Formula & Symmetry & System & Method & Remark & Substitution energy [eV] \\
\hline
LaScP & I4/mmm & Lu substituting for Sc, 1 in 10 & r²SCAN & - & 0.3 \\
intermetallic Nb$_4$RhPt$_3$ & #123 & $\mathrm{Ti_{Nb}}$ (next to 4 Nb and 8 Pt), 1/16 substitution & r²SCAN+SOC & doubtful: it includes the strain energy of another functional's geometry & -0.5 \\